MgAl2Se4, In dopant on an Al site in a sheet, 1 in 8 by HISS -> calculated largest gap near E_F 2.456 eV, calculated E_gap (HOMO-LUMO) 2.456 eV
ordered Mg0.2Cd0.6Hg0.2Te (space group Cm) by DFT-PBEsol -> bulk modulus 40 GPa
Ni4AgIn (space group F-43m), Fe substituting for Ni, 1 in 16 by DFT-HSE06 -> DOS within ~0.4 eV of E_F 0.310 states/eV per atom, spin polarization near the Fermi level -18.64 %, total magnetization of the cell 14.1 μB, maximum spin magnetic moment on a single atom 3.350 μB
V4AuAlC2 (space group P-6m2) by PET-MAD-S 1.6 (machine-learned potential) -> single-crystal elastic constant C44 110.1 GPa, Poisson's ratio from the Hill-averaged bulk and shear moduli 0.243, speed of sound (longitudinal, polycrystalline) 6.283 km/s, aggregate shear-wave velocity V_S 3.658 km/s, elastic Debye temperature θ_D 526.8 K